SevenNet-l3i5 (machine-learned potential) gives ordered Sn0.4375Ge0.4375Si0.125 [P3m1] a lowest optical phonon at the zone centre (negative if imaginary) of 19.08 cm⁻¹.

PET-OMat-S (machine-learned potential) gives Mn5Sn2Si [Cmmm] a shear modulus (Hill average) of 50.31 GPa, a Young's modulus (Hill average) of 136.0 GPa, a highest zone-centre vibration of the computed cell of 329.8 cm⁻¹, a Poisson's ratio (Hill average) of 0.352, a longitudinal speed of sound in a polycrystal of 5.116 km/s and a transverse speed of sound in a polycrystal of 2.446 km/s.

r²SCAN+D3(BJ)-ATM gives 6R-TaSe2 [R3m] (3 GPa) a computed band gap of 0.00 eV. In experiments on TaSe2 (2H, P63/mmc) at ambient pressure, the band gap is 0 eV (a metal, no gap).

DFT (PBEsol) gives TiWCN [R3m] a volume of 9.9 Å³ per atom.

r²SCAN+SOC gives HgFeRh4Al2 [P4/mmm] a density of states within about 0.2 eV of the Fermi level of 0.216 states/eV per atom, a largest spin moment on one atom of 3.410 μB and a largest orbital moment on one atom, in size of 0.048 μB.

PET-OMat-S (machine-learned potential) gives Sc4MoIr3 [I4/mmm] (remark: without LO-TO splitting) a highest zone-center phonon of 300 cm⁻¹.

DFT (PBEsol) gives Ir5Ni [Cmmm] a volume of 13.5 Å³ per atom.

DFT (PBEsol) gives Re3Ir [Pm-3m] ((001) in-plane biaxial strain of +2%) a computed band gap of 0.00 eV.